Relaxed structures from a DFT study of C on Si's site next to Cl on C's site in SiC (P63mc)

They can include metastable forms and reference structures, such as a clean host or a free molecule. Learned potentials proposed many of the starting structures, and made any amorphous part.

A periodic cell (C200ClSi199, charge +3), relaxed in HSE06:
400
Lattice="15.3638 0 0 -7.6819 13.3055 0 0 0 20.1123" pbc="T T T"
Si 9.218 0 -0.001
Si 12.292 0 -0.001
Si 10.755 2.66 0
Si 0.001 5.322 -0.001
Si 3.073 5.323 0
Si 6.145 5.322 -0.001
Si 1.537 7.985 -0.001
Si 4.609 7.985 -0.001
Si 3.073 10.646 0
C -0.001 0 1.883
C 3.073 -0.001 1.882
C 6.146 0 1.883
C 9.217 -0.001 1.89
C 12.293 -0.001 1.89
C -1.535 2.658 1.887
C 1.535 2.659 1.885
C 4.61 2.659 1.885
C 7.68 2.658 1.887
C 10.755 2.659 1.887
C 0.001 5.319 1.887
C 3.073 5.32 1.889
C 6.144 5.319 1.887
C 9.218 5.319 1.885
C 12.291 5.319 1.885
C -1.536 7.979 1.881
C 1.537 7.983 1.887
C 4.609 7.983 1.887
C 7.681 7.979 1.881
C 10.755 7.978 1.879
C -3.071 10.641 1.879
C 0.001 10.647 1.885
C 3.073 10.645 1.888
C 6.144 10.647 1.885
C 9.217 10.641 1.879
Si 0.001 1.773 2.512
Si 3.073 1.778 2.499
Si 6.145 1.773 2.512
Si 9.218 1.773 2.513
Si 12.291 1.773 2.513
Si -1.536 4.432 2.511
Si 1.537 4.433 2.512
Si 4.609 4.433 2.512
Si 7.681 4.432 2.511
Si 10.755 4.432 2.51
Si -3.072 7.091 2.505
Si 0.002 7.092 2.508
Si 3.073 7.095 2.511
Si 6.143 7.092 2.508
Si 9.217 7.091 2.505
Si -4.609 9.75 2.49
Si -1.529 9.751 2.495
Si 1.538 9.757 2.51
Si 4.608 9.757 2.51
Si 7.675 9.751 2.495
Si -6.15 12.417 2.494
Si -3.069 12.417 2.494
Si -0.002 12.42 2.514
Si 3.073 12.419 2.514
Si 6.147 12.42 2.514
C 0.004 1.77 4.414
C 3.073 1.778 4.399
C 6.141 1.77 4.414
C 9.217 1.772 4.408
C 12.293 1.772 4.408
C -1.534 4.43 4.407
C 1.539 4.428 4.412
C 4.607 4.428 4.412
C 7.68 4.43 4.407
C 10.755 4.431 4.405
C -3.071 7.09 4.403
C 0.004 7.089 4.404
C 3.073 7.094 4.406
C 6.141 7.089 4.404
C 9.217 7.09 4.403
C -4.609 9.748 4.392
C -1.522 9.744 4.391
C 7.668 9.744 4.391
C 1.537 9.757 4.406
C 4.608 9.757 4.406
C -6.147 12.412 4.397
C -3.071 12.412 4.397
C -0.009 12.42 4.419
C 3.073 12.419 4.412
C 6.154 12.42 4.419
Si 0.008 0.004 5.033
Si 3.073 0.011 4.962
Si 6.137 0.004 5.033
Si 9.217 0.002 5.028
Si 12.292 0.002 5.028
Si 1.537 2.658 5.029
Si 4.609 2.658 5.029
Si 7.682 2.658 5.024
Si 10.755 2.658 5.023
Si 13.827 2.658 5.024
Si 0.002 5.315 5.022
Si 3.073 5.322 5.023
Si 6.143 5.315 5.022
Si 9.218 5.314 5.02
Si 12.292 5.314 5.02
Si -1.53 7.969 5.013
Si 1.538 7.981 5.021
Si 4.608 7.981 5.021
Si 7.676 7.969 5.013
Si 10.755 7.969 5.011
Si -3.052 10.623 4.96
Si 0.005 10.642 5.018
Si 3.073 10.644 5.022
Si 6.14 10.642 5.018
Si 9.197 10.623 4.96
C 9.21 0.001 6.921
C 12.299 0.001 6.921
C 1.55 2.648 6.934
C 4.595 2.648 6.934
C -1.53 2.655 6.916
C 7.675 2.655 6.916
C 10.755 2.656 6.914
C 0.007 5.312 6.914
C 3.073 5.325 6.914
C 6.138 5.312 6.914
C 9.216 5.313 6.912
C 12.293 5.313 6.912
C -1.529 7.971 6.908
C 1.537 7.983 6.912
C 4.608 7.983 6.912
C 7.675 7.971 6.908
C 10.755 7.971 6.913
C -3.053 10.618 6.879
C -0.003 10.641 6.913
C 3.073 10.644 6.913
C 6.148 10.641 6.913
C 9.198 10.618 6.879
C -4.609 13.294 6.88
C 0.031 0.004 6.956
C 6.114 0.004 6.957
Si -4.609 11.501 7.166
Si 7.673 0.889 7.548
Si 10.755 0.886 7.542
Si 13.836 0.889 7.548
Si 0.004 3.539 7.539
Si 6.141 3.539 7.539
Si 9.217 3.539 7.54
Si 12.292 3.539 7.54
Si 3.073 3.565 7.545
Si -1.531 6.191 7.534
Si 1.537 6.21 7.539
Si 4.609 6.21 7.539
Si 7.677 6.191 7.534
Si 10.755 6.188 7.537
Si -3.064 8.836 7.517
Si 9.209 8.836 7.517
Si 0.005 8.864 7.535
Si 3.073 8.87 7.539
Si 6.141 8.864 7.535
Si -1.527 11.528 7.528
Si 1.539 11.532 7.536
Si 4.606 11.532 7.536
Si 7.672 11.528 7.528
Si 1.585 0.886 7.571
Si 4.56 0.886 7.571
C 7.629 0.881 9.44
C 10.755 0.883 9.436
C 13.881 0.881 9.44
C 0.014 3.524 9.434
C 6.131 3.524 9.434
C 9.213 3.534 9.434
C 12.296 3.534 9.434
C 3.073 3.581 9.441
C -1.527 6.177 9.429
C 1.534 6.215 9.434
C 4.611 6.215 9.434
C 7.672 6.177 9.429
C 10.755 6.191 9.431
C -3.056 8.816 9.424
C 9.201 8.816 9.424
C -0.001 8.869 9.433
C 3.073 8.874 9.434
C 6.146 8.869 9.433
Cl -4.609 11.476 9.401
C -1.533 11.53 9.433
C 1.541 11.536 9.431
C 4.605 11.536 9.431
C 7.678 11.53 9.433
C 1.764 0.841 9.553
C 4.381 0.841 9.553
Si 0.054 0.004 10.095
Si 6.091 0.004 10.095
Si 9.205 0.002 10.061
Si 12.304 0.002 10.061
Si -1.531 2.656 10.064
Si 1.56 2.72 10.091
Si 4.585 2.72 10.091
Si 7.677 2.656 10.064
Si 10.755 2.655 10.059
Si 0.014 5.312 10.061
Si 6.132 5.312 10.061
Si 9.215 5.303 10.059
Si 12.294 5.303 10.059
Si 3.073 5.354 10.064
Si -1.499 7.928 10.06
Si 7.644 7.928 10.06
Si 10.755 7.943 10.068
Si 1.543 7.986 10.06
Si 4.603 7.986 10.06
Si 0.042 10.639 10.063
Si 3.073 10.646 10.059
Si 6.103 10.639 10.062
C 3.073 0.514 10.244
Si -2.793 10.449 10.162
Si 8.939 10.45 10.162
C 3.073 0.087 11.705
C 6.154 0.013 11.949
C 9.216 0.005 11.941
C 12.293 0.005 11.941
C 15.355 0.013 11.949
C -1.537 2.667 11.943
C 7.682 2.667 11.943
C 10.755 2.662 11.942
C -3.073 5.322 11.941
C -0.002 5.329 11.943
C 3.073 5.334 11.947
C 6.147 5.329 11.943
C 9.218 5.322 11.941
C -1.536 7.985 11.942
C 1.536 7.99 11.943
C 4.609 7.99 11.943
C 7.681 7.985 11.942
C 10.755 7.979 11.939
C -6.145 10.647 11.948
C -3.073 10.647 11.948
C 0.002 10.649 11.942
C 6.143 10.649 11.942
C 3.073 10.65 11.941
C 1.531 2.688 11.954
C 4.615 2.688 11.954
Si -6.15 12.462 12.517
Si -3.069 12.462 12.517
Si -0.009 1.794 12.584
Si 3.073 1.849 12.578
Si 6.154 1.794 12.584
Si 9.22 1.779 12.578
Si 12.289 1.779 12.578
Si -1.538 4.44 12.579
Si 7.683 4.44 12.579
Si 10.755 4.434 12.577
Si 1.533 4.464 12.59
Si 4.613 4.464 12.59
Si -3.069 7.088 12.579
Si 0.006 7.099 12.581
Si 3.073 7.107 12.582
Si 6.139 7.099 12.581
Si 9.214 7.088 12.579
Si -4.609 9.735 12.58
Si -1.506 9.746 12.605
Si 7.651 9.746 12.605
Si 1.544 9.76 12.581
Si 4.601 9.76 12.581
Si 0.011 12.423 12.581
Si 3.073 12.424 12.574
Si 6.134 12.423 12.581
C 3.073 1.775 14.448
C -6.126 12.434 14.411
C -3.092 12.434 14.411
C 0 1.782 14.461
C 6.146 1.782 14.461
C 9.218 1.778 14.463
C 12.291 1.778 14.463
C -1.536 4.44 14.464
C 1.537 4.445 14.47
C 4.608 4.445 14.47
C 7.681 4.44 14.464
C 10.755 4.438 14.463
C -3.072 7.099 14.462
C 0 7.101 14.465
C 3.073 7.104 14.467
C 6.145 7.101 14.465
C 9.218 7.099 14.462
C -4.609 9.759 14.451
C -1.536 9.762 14.471
C 1.536 9.763 14.465
C 4.609 9.763 14.465
C 7.681 9.762 14.471
C -0.003 12.422 14.462
C 3.073 12.423 14.461
C 6.148 12.422 14.462
Si 0.004 0.007 15.073
Si 3.073 0.008 15.078
Si 6.142 0.007 15.073
Si 9.22 0.005 15.089
Si 12.29 0.005 15.089
Si -1.54 2.667 15.09
Si 1.531 2.671 15.088
Si 4.614 2.671 15.088
Si 7.686 2.667 15.09
Si 10.755 2.664 15.09
Si -3.074 5.323 15.09
Si -0.002 5.328 15.094
Si 3.073 5.332 15.097
Si 6.148 5.328 15.094
Si 9.219 5.323 15.09
Si -1.536 7.982 15.094
Si 1.537 7.989 15.093
Si 4.609 7.989 15.093
Si 7.682 7.982 15.094
Si 10.755 7.981 15.088
Si -6.141 10.655 15.072
Si -3.077 10.655 15.072
Si 0.006 10.651 15.095
Si 3.073 10.651 15.091
Si 6.14 10.651 15.094
C 0.006 0.001 16.956
C 3.073 0.004 16.956
C 6.14 0.001 16.956
C 9.218 0.002 16.97
C 12.291 0.002 16.97
C -1.536 2.663 16.97
C 1.539 2.664 16.966
C 4.607 2.664 16.966
C 7.681 2.663 16.97
C 10.755 2.663 16.971
C -3.073 5.324 16.971
C 0 5.326 16.973
C 3.073 5.327 16.975
C 6.146 5.326 16.973
C 9.218 5.324 16.971
C -4.609 7.987 16.966
C -1.536 7.986 16.971
C 1.536 7.987 16.973
C 4.609 7.987 16.973
C 7.682 7.986 16.971
C 0 10.648 16.972
C 3.073 10.648 16.971
C 6.145 10.648 16.971
C -6.144 10.653 16.954
C -3.074 10.653 16.954
Si 1.537 0.89 17.594
Si 4.609 0.89 17.594
Si 7.681 0.889 17.595
Si 10.755 0.889 17.602
Si 13.829 0.889 17.595
Si 9.219 3.549 17.602
Si 12.291 3.549 17.602
Si -0.001 3.551 17.6
Si 3.073 3.553 17.601
Si 6.146 3.551 17.6
Si -1.537 6.21 17.602
Si 1.536 6.213 17.604
Si 4.609 6.213 17.604
Si 7.683 6.21 17.602
Si 10.755 6.21 17.599
Si -3.073 8.875 17.593
Si 0.001 8.873 17.602
Si 3.073 8.874 17.603
Si 6.145 8.873 17.602
Si 9.218 8.875 17.593
Si -4.609 11.536 17.591
Si -1.536 11.535 17.594
Si 1.538 11.535 17.602
Si 4.608 11.535 17.602
Si 7.682 11.535 17.594
C 1.537 0.888 19.485
C 4.609 0.888 19.485
C 7.681 0.887 19.487
C 10.755 0.887 19.493
C 13.829 0.887 19.487
C 0.001 3.548 19.49
C 3.073 3.549 19.491
C 6.145 3.548 19.49
C 9.218 3.547 19.492
C 12.291 3.547 19.492
C -1.536 6.209 19.491
C 1.536 6.21 19.494
C 4.609 6.21 19.494
C 7.682 6.209 19.491
C 10.755 6.209 19.489
C -3.073 8.872 19.483
C 0 8.872 19.491
C 3.073 8.872 19.493
C 6.145 8.872 19.491
C 9.218 8.872 19.483
C -4.609 11.533 19.482
C -1.537 11.533 19.485
C 1.537 11.533 19.491
C 4.609 11.533 19.491
C 7.682 11.533 19.485
Si -0.001 0.001 20.105
Si 3.073 0.001 20.102
Si 6.146 0.001 20.105
Si -1.536 2.66 20.11
Si 1.536 2.662 20.108
Si 4.61 2.662 20.108
Si 7.681 2.66 20.11
Si -3.073 5.321 20.11
Si 9.218 5.321 20.11
Si -4.609 7.982 20.102
Si -1.536 7.982 20.106
Si 7.681 7.982 20.106
Si -6.146 10.645 20.101
Si -3.072 10.645 20.101
Si 0.001 10.647 20.108
Si 6.144 10.647 20.108

A periodic cell (C200ClSi199, charge +2, net moment 1 μB), relaxed in HSE06:
400
Lattice="15.3638 0 0 -7.6819 13.3055 0 0 0 20.1123" pbc="T T T"
Si 4.595 2.651 0.011
Si 7.67 2.664 0.002
Si 6.141 5.325 0.002
Si 9.21 5.331 0.002
Si -4.609 7.995 0.008
Si -1.536 7.985 -0.001
Si 7.684 8.001 0.011
Si -3.06 10.638 0.003
Si -0.001 10.643 -0.001
Si -1.546 13.3 0.008
Si -6.118 10.687 0.05
Si -4.632 13.261 0.05
Cl 15.347 0.01 1.839
C 9.195 0.007 1.88
C 12.243 0.014 1.872
C 4.575 2.621 1.896
C 1.54 2.669 1.878
C 7.668 2.664 1.888
C 10.742 2.669 1.884
C 13.791 2.696 1.872
C 0 5.323 1.884
C 3.08 5.323 1.881
C 6.142 5.325 1.889
C 9.209 5.334 1.888
C 12.273 5.339 1.88
C -4.607 7.994 1.891
C -1.53 7.978 1.886
C 1.542 7.98 1.885
C 4.612 7.976 1.881
C 7.7 8.033 1.897
C -3.046 10.629 1.887
C 0.007 10.642 1.886
C 3.072 10.644 1.884
C 6.14 10.637 1.878
C -1.544 13.299 1.891
C -6.065 10.809 1.988
C -4.711 13.154 1.988
Si 6.137 1.764 2.522
Si 9.202 1.78 2.518
Si 12.262 1.791 2.529
Si 4.605 4.42 2.521
Si 7.677 4.438 2.518
Si 10.741 4.447 2.518
Si -1.563 4.487 2.516
Si 1.554 4.469 2.519
Si -3.073 7.108 2.52
Si 0.004 7.101 2.517
Si 3.076 7.094 2.517
Si 6.157 7.108 2.521
Si 9.223 7.109 2.522
Si -1.519 9.747 2.518
Si 4.589 9.726 2.519
Si -4.569 9.76 2.539
Si 1.535 9.751 2.517
Si -3.055 12.383 2.538
Si -0.01 12.413 2.52
Si 3.015 12.415 2.516
Si 3.043 1.708 2.551
Si -0.021 2.095 2.604
Si 7.724 9.817 2.551
Si 5.858 12.277 2.604
C -5.64 12.127 2.711
C -6.031 12.352 4.204
C 0.003 1.789 4.402
C 3.073 1.764 4.423
C 6.148 1.769 4.41
C 9.218 1.773 4.407
C 12.29 1.774 4.41
C -1.535 4.434 4.404
C 1.542 4.433 4.406
C 4.611 4.43 4.408
C 7.684 4.434 4.408
C 10.756 4.436 4.407
C -3.063 7.089 4.409
C 0.007 7.092 4.406
C 3.078 7.093 4.406
C 6.151 7.097 4.408
C 9.224 7.097 4.411
C -4.58 9.734 4.417
C -1.522 9.749 4.408
C 1.544 9.753 4.406
C 4.614 9.753 4.406
C 7.691 9.762 4.423
C -3.038 12.405 4.417
C 0.011 12.414 4.409
C 3.074 12.418 4.404
C 6.134 12.408 4.402
Si -7.628 13.274 4.929
Si 9.217 0.001 5.035
Si 12.275 0.009 5.048
Si 4.618 2.659 5.035
Si 7.682 2.662 5.033
Si 10.746 2.666 5.035
Si 13.811 2.671 5.048
Si -3.074 5.323 5.035
Si 0.004 5.324 5.034
Si 3.082 5.322 5.035
Si 6.149 5.32 5.031
Si 9.218 5.322 5.033
Si -4.596 7.969 5.039
Si -1.528 7.978 5.034
Si 1.542 7.98 5.032
Si 4.614 7.975 5.035
Si 7.688 7.977 5.035
Si -6.11 10.621 5.017
Si -3.052 10.633 5.042
Si 0.009 10.64 5.034
Si 3.073 10.64 5.034
Si -4.571 13.286 5.016
Si -1.518 13.301 5.038
Si 1.561 2.67 5.05
Si 6.15 10.619 5.05
C -7.65 13.287 6.837
C -1.53 2.658 6.914
C 1.54 2.659 6.917
C 4.613 2.657 6.915
C 7.685 2.659 6.915
C 10.758 2.659 6.915
C -3.068 5.317 6.916
C 0.004 5.319 6.914
C 3.077 5.32 6.915
C 6.148 5.32 6.914
C 9.222 5.32 6.915
C -4.601 7.977 6.919
C -1.53 7.979 6.916
C 1.541 7.98 6.914
C 4.613 7.981 6.915
C 7.687 7.982 6.915
C -6.131 10.646 6.898
C -3.061 10.637 6.921
C 0.008 10.641 6.916
C 3.078 10.642 6.914
C 6.15 10.642 6.917
C -4.604 13.292 6.898
C -1.527 13.302 6.919
C 1.543 13.304 6.916
C 4.615 13.302 6.914
Si 1.549 0.878 7.526
Si 4.617 0.882 7.54
Si 7.687 0.887 7.549
Si 10.757 0.888 7.549
Si 13.847 0.876 7.517
Si 0.006 3.549 7.548
Si 3.081 3.547 7.549
Si 6.15 3.547 7.547
Si 9.219 3.548 7.547
Si 12.292 3.546 7.549
Si -1.533 6.207 7.547
Si 1.541 6.208 7.546
Si 4.614 6.207 7.547
Si 7.685 6.206 7.547
Si 10.758 6.205 7.549
Si -3.065 8.864 7.549
Si 0.005 8.867 7.547
Si 3.076 8.867 7.546
Si 6.15 8.864 7.549
Si 9.226 8.866 7.54
Si -4.597 11.524 7.543
Si -1.527 11.528 7.549
Si 1.54 11.529 7.547
Si 4.611 11.526 7.548
Si 7.696 11.525 7.526
C 1.539 0.882 9.419
C 4.61 0.884 9.43
C 7.686 0.887 9.437
C 10.759 0.886 9.435
C 13.841 0.88 9.412
C 0.004 3.547 9.432
C 3.075 3.546 9.435
C 6.148 3.547 9.436
C 9.22 3.547 9.436
C 12.295 3.545 9.435
C -1.534 6.207 9.435
C 1.539 6.207 9.435
C 4.612 6.208 9.436
C 7.684 6.208 9.436
C 10.757 6.206 9.437
C -3.069 8.867 9.437
C 0.003 8.868 9.436
C 3.076 8.869 9.435
C 6.149 8.869 9.435
C 9.222 8.871 9.43
C -4.604 11.529 9.431
C -1.532 11.53 9.437
C 1.54 11.53 9.435
C 4.612 11.529 9.433
C 7.688 11.532 9.419
Si -1.531 2.656 10.048
Si -7.675 13.302 10.048
Si 4.616 13.304 10.048
Si 9.221 -0.001 10.057
Si 1.539 2.657 10.051
Si 4.612 2.659 10.056
Si 7.684 2.66 10.059
Si 10.756 2.66 10.057
Si -3.071 5.321 10.057
Si 0.003 5.322 10.056
Si 3.076 5.321 10.057
Si 6.148 5.321 10.059
Si 9.22 5.321 10.059
Si -4.606 7.982 10.056
Si -1.533 7.981 10.058
Si 1.539 7.982 10.057
Si 4.611 7.981 10.057
Si 7.686 7.982 10.056
Si -6.141 10.644 10.051
Si -3.068 10.642 10.056
Si 0.003 10.643 10.058
Si 3.075 10.642 10.056
Si 6.15 10.644 10.051
Si -4.606 13.302 10.051
Si -1.533 13.304 10.056
C 0.001 -0.001 11.935
C 3.073 0 11.939
C 6.146 0.001 11.941
C 9.218 0.001 11.941
C 12.294 0.001 11.936
C -1.535 2.659 11.935
C 1.537 2.659 11.938
C 4.61 2.66 11.941
C 7.681 2.662 11.944
C 10.754 2.662 11.941
C -3.073 5.323 11.941
C 0.001 5.322 11.94
C 3.075 5.321 11.942
C 6.146 5.322 11.945
C 9.218 5.323 11.944
C -4.61 7.983 11.941
C -1.536 7.983 11.943
C 1.538 7.983 11.942
C 4.611 7.982 11.942
C 7.683 7.983 11.942
C -6.145 10.645 11.939
C -3.072 10.644 11.941
C 0.001 10.644 11.943
C 3.074 10.644 11.94
C 6.148 10.645 11.938
Si 0 1.773 12.562
Si 3.075 1.774 12.566
Si 6.146 1.774 12.571
Si 9.217 1.775 12.569
Si 12.289 1.775 12.562
Si -1.537 4.437 12.563
Si 1.537 4.436 12.565
Si 4.61 4.434 12.571
Si 7.682 4.435 12.572
Si 10.754 4.436 12.569
Si -3.073 7.097 12.57
Si 0.001 7.097 12.569
Si 3.074 7.096 12.569
Si 6.147 7.096 12.571
Si 9.219 7.097 12.571
Si -4.608 9.757 12.566
Si -1.536 9.757 12.569
Si 1.536 9.757 12.569
Si 4.609 9.757 12.565
Si 7.683 9.756 12.566
Si -6.145 12.418 12.564
Si -3.071 12.418 12.566
Si -0.001 12.419 12.57
Si 3.072 12.418 12.563
Si 6.147 12.419 12.562
C -0.003 1.776 14.461
C 3.071 1.775 14.461
C 6.143 1.775 14.465
C 9.214 1.776 14.462
C 12.287 1.777 14.456
C -1.539 4.441 14.455
C 1.535 4.438 14.458
C 4.608 4.434 14.467
C 7.68 4.436 14.465
C 10.751 4.438 14.462
C -3.076 7.1 14.464
C -0.002 7.098 14.461
C 3.072 7.097 14.463
C 6.146 7.098 14.467
C 9.217 7.099 14.465
C -4.609 9.759 14.46
C -1.538 9.759 14.462
C 1.534 9.758 14.461
C 4.606 9.758 14.458
C 7.681 9.759 14.461
C -6.149 12.421 14.463
C -3.074 12.418 14.46
C -0.005 12.42 14.464
C 3.067 12.419 14.455
C 6.143 12.421 14.461
Si 3.076 0 15.071
Si 6.141 0.002 15.085
Si 9.212 0.002 15.078
Si 12.28 0.001 15.064
Si 15.36 0.002 15.071
Si -1.543 2.67 15.064
Si 1.536 2.667 15.069
Si 4.608 2.66 15.086
Si 7.678 2.663 15.084
Si 10.748 2.665 15.077
Si -0.002 5.326 15.075
Si 3.072 5.323 15.08
Si 6.145 5.323 15.085
Si 9.215 5.325 15.084
Si 12.286 5.327 15.078
Si -1.538 7.985 15.081
Si 1.535 7.984 15.08
Si 4.608 7.984 15.08
Si 7.683 7.985 15.086
Si 10.751 7.987 15.085
Si -6.144 10.642 15.071
Si -3.073 10.645 15.08
Si -0.003 10.645 15.081
Si 3.068 10.645 15.075
Si 6.141 10.642 15.069
C 6.136 0.002 16.978
C 9.208 0.002 16.968
C 12.271 0.001 16.953
C 15.356 0.005 16.991
C -1.547 2.678 16.953
C 1.534 2.671 16.961
C 4.604 2.656 16.98
C 7.675 2.664 16.973
C 10.746 2.666 16.967
C -0.004 5.326 16.966
C 3.07 5.324 16.97
C 6.143 5.324 16.975
C 9.213 5.328 16.973
C 12.284 5.331 16.968
C -1.539 7.986 16.969
C 1.534 7.985 16.969
C 4.606 7.985 16.97
C 7.683 7.991 16.98
C 10.748 7.991 16.978
C -6.142 10.645 16.963
C -3.075 10.646 16.97
C -0.004 10.645 16.969
C 3.067 10.646 16.966
C 6.136 10.642 16.961
C -4.608 13.302 16.963
Si 13.783 0.913 17.538
Si 1.563 0.905 17.554
Si 4.6 0.882 17.614
Si 7.672 0.89 17.598
Si 10.736 0.894 17.587
Si 6.139 3.549 17.603
Si -0.006 3.557 17.582
Si 3.074 3.555 17.594
Si 9.208 3.554 17.597
Si 12.276 3.561 17.587
Si -1.541 6.214 17.593
Si 1.534 6.213 17.593
Si 4.607 6.211 17.595
Si 7.678 6.214 17.603
Si 10.747 6.217 17.598
Si -3.074 8.872 17.598
Si -0.003 8.872 17.596
Si 3.069 8.871 17.593
Si 6.141 8.867 17.594
Si 9.218 8.881 17.614
Si -4.607 11.531 17.594
Si -1.538 11.532 17.598
Si 1.53 11.533 17.593
Si 4.598 11.532 17.582
Si 7.68 11.5 17.554
C 13.78 0.915 19.448
C 1.546 0.896 19.472
C 4.576 0.87 19.528
C 7.666 0.89 19.491
C 10.738 0.894 19.485
C 3.065 3.547 19.492
C 6.131 3.546 19.5
C -0.008 3.553 19.482
C 9.206 3.555 19.493
C 12.277 3.559 19.485
C -1.541 6.211 19.489
C 1.534 6.21 19.489
C 4.606 6.211 19.489
C 7.676 6.224 19.5
C 10.744 6.222 19.492
C -3.072 8.871 19.492
C 0 8.871 19.49
C 3.071 8.872 19.489
C 6.143 8.878 19.492
C 9.217 8.908 19.529
C -4.603 11.528 19.489
C -1.536 11.531 19.492
C 1.532 11.535 19.489
C 4.602 11.536 19.482
C 7.679 11.519 19.472
Si 15.338 0.015 19.682
Si 9.199 0.003 20.105
Si -1.551 2.693 20.086
Si 1.528 2.679 20.094
Si 10.739 2.67 20.108
Si -0.004 5.334 20.105
Si 3.071 5.327 20.106
Si 12.28 5.338 20.105
Si 1.534 7.985 20.109
Si 4.605 7.983 20.106
Si 3.061 10.643 20.105
Si 6.126 10.643 20.094
Si 4.575 13.303 20.086
